First-principles data

With PW91, we obtain for ordered Sc0.5In0.5N (P4/mmm) (-1% [110] uniaxial strain) a volume of 12.3 Å³/atom.